First-principles data

1. tetragonal intermetallic YScPdAg (space group No. 99): DFT (r2SCAN) Pd-site Vzz -1.83 ×10²¹ V/m², asymmetry parameter of the electric field gradient at Pd 0.00, magnitude of the Pd quadrupole coupling constant 29.2 MHz, highest Pd NQR frequency 8.75 MHz, Ag-site Vzz -1.08 ×10²¹ V/m², asymmetry parameter of the electric field gradient at Ag 0.00
2. monoclinic tantalum iridium silicide Ta2IrSi2 (space group No. 12): DFT (r2SCAN) PDOS(EF) of tantalum 5d orbitals per eV per atom of Ta 0.47, PDOS(EF) of iridium 5d orbitals per eV per atom of Ir 0.28, PDOS(EF) of silicon 3p orbitals per eV per atom of Si 0.064